DFT results

- trigonal CaRu2O6 (P-31m), neutral Ca_Ru, 27-atom cell: PBEsol+DMFT largest local d moment surviving at long times in the paramagnet 1.617 μ_B, largest equal-time local magnetic moment of any d shell 2.240 μ_B
- monoclinic NiVO4 (C2/m): PBEsol+DMFT largest local d moment surviving at long times in the paramagnet 0.868 μ_B, largest equal-time local magnetic moment of any d shell 1.450 μ_B, mass enhancement m*/m 2.943
- cubic Cr3Ge (Pm-3n): PBEsol+DMFT largest local d moment surviving at long times in the paramagnet 0.192 μ_B, largest equal-time local magnetic moment of any d shell 1.961 μ_B
- Mn4Ir7Ge6 (Im-3m): PBEsol+DMFT (remark: not the ground state) largest local d moment surviving at long times in the paramagnet 3.830 μ_B, largest equal-time local magnetic moment of any d shell 3.944 μ_B
- trigonal CoAl3(10-10) surface (P-3m1), 14.6 Å film: PBEsol+DMFT largest local d moment surviving at long times in the paramagnet 0.369 μ_B, largest equal-time local magnetic moment of any d shell 1.401 μ_B, mass enhancement m*/m 1.460
- rhombohedral SrNi4O8 (R-3m), Be_O (site 1 of 2), 1 in 16: PBEsol+DMFT largest local d moment surviving at long times in the paramagnet 1.852 μ_B, largest equal-time local magnetic moment of any d shell 1.895 μ_B
- trigonal Ru2Co5Ni3 (P3m1): PBEsol+DMFT largest local d moment surviving at long times in the paramagnet 1.043 μ_B, largest equal-time local magnetic moment of any d shell 1.703 μ_B
- NdNi2P2 (I4/mmm): PBEsol+DMFT largest local d moment surviving at long times in the paramagnet 0.000 μ_B, largest equal-time local magnetic moment of any d shell 0.973 μ_B, mass enhancement m*/m 1.162
- cubic vanadium metal(001) surface (Pm-3n), 11.2 Å film: PBEsol+DMFT largest local d moment surviving at long times in the paramagnet 1.232 μ_B, largest equal-time local magnetic moment of any d shell 2.347 μ_B, mass enhancement m*/m 1.566
- IrCoGa2 (P4/mmm): PBEsol+DMFT largest local d moment surviving at long times in the paramagnet 0.279 μ_B, largest equal-time local magnetic moment of any d shell 1.385 μ_B, mass enhancement m*/m 1.466
- wurtzite zinc telluride (P63mc), Fe_Zn, 25% Fe: PBEsol+DMFT largest local d moment surviving at long times in the paramagnet 3.829 μ_B, largest equal-time local magnetic moment of any d shell 3.857 μ_B
- tetragonal vanadyl molybdate (P4/n), Zr_Mo, 1 in 4: PBEsol+DMFT (remark: doubtful: differences from other cells or methods may come from unequal k-meshes, smearings or other settings) largest local d moment surviving at long times in the paramagnet 0.253 μ_B, largest equal-time local magnetic moment of any d shell 1.510 μ_B